Computed values

Q: What does r²SCAN give for the F-N pair (F on Cu's site and interstitial N) in Cu (Fm-3m) (108-site supercell, 2.62 Å apart, sharing no host neighbours, N beside 5 Cu)?
A: The change in the relaxation volume on pairing is 0.1 Å³, the largest displacement of a host atom is 0.17 Å, the Bader charge of F is -0.75 e, the shortest F-Cu distance is 2.15 Å, the displacement of F off the lattice site is 0.77 Å and the Bader charge of N is -1.10 e.

Q: What does ωB97M-V//PBE0-D3(BJ) give for the gas-phase reaction [InCl2(NH2)]2 → 2 InCl2(NH2) (remark: not checked against measurements)?
A: The dissociation enthalpy at 298 K is 240.3 kJ/mol, the Gibbs energy of reaction at 298 K and 1 bar is 175 kJ/mol, the Gibbs energy of reaction at 500 K and 1 bar is 128 kJ/mol and the Gibbs energy of reaction at 700 K and 1 bar is 80 kJ/mol.

Q: What does r2SCAN ΔSCF on r2SCAN+rVV10 geometries give for an N atom (bonded to 2 C and Ti; one of 2 alike) of intact adsorbed Ti(NMe2)4 on bare NiAl(110) surface (adsorbate coverage of 1.08 per nm²) (remark: its lab check passed, but had no case like this; the hole is probably overscreened in this small cell)?
A: The core-level N 1s binding energy (from the Fermi level, calibrated to one measured line) is 398.22 eV.

Task: estimate the HSE06-D3(BJ)//r2SCAN+rVV10 result for the reaction N-H* + Mo(NtBu)2(NMe2)2 → N-Mo(NtBu)2(NMe2)* + HNMe2 (Mo(NtBu)2(NMe2)2 = bis(tert-butylimido)bis(dimethylamido)molybdenum) at a full inhibitor layer of butanal (bound by butanal → C4H8O*; 0.9 per nm²) on NH2/NH-terminated amorphous Si3N4 (4.3 NH2/nm², 4.3 NH/nm²) (supercell area of 1.16 nm²) (remark: not checked against measurements; crowded by its periodic images; its edge-sharing tetrahedra may be unusually reactive; one patch of a glass that a learned potential made; the slab has a lower form).
Answer: activation barrier (from the adsorbed state) 0.85 eV

Q: What does optB88-vdW//rev-vdW-DF2 give for TiF2(ads) → TiF(ads) + F(ads) on TiN(100) with mixed N/Ti termination (remark: this method puts whole depositions too far uphill)?
A: The reaction energy (each species adsorbed separately) is 1.51 eV.

Task: estimate the r2SCAN+rVV10 result for hydroxylated bixbyite In2O3(111), with 3.4 bridging OH per nm², after adsorbing 4.5 HCl per nm² (1.78 nm² cell) (remark: a rebuilt layer, which a real surface needn't reach).
Answer: shift of the vacuum level from the unmodified surface (against the potential deep in the slab) 2.13 eV

Q: What does ωB97M-V//ωB97X-D3(BJ) give for F atom elimination from ReOF4 upon gas-phase electron capture to leave the ReOF3⁻ anion (remark: not checked against measurements)?
A: The thermochemical threshold energy at 0 K is 1.60 eV.

Q: What does PBE0-D3(BJ)//ωB97X-D3(BJ) give for the gas-phase dissociative ionization e⁻ + AlMe2(GeH3) → AlMe(GeH3)⁺ + CH3 + 2 e⁻ (remark: not checked against measurements)?
A: The thermochemical threshold energy at 0 K is 9.59 eV.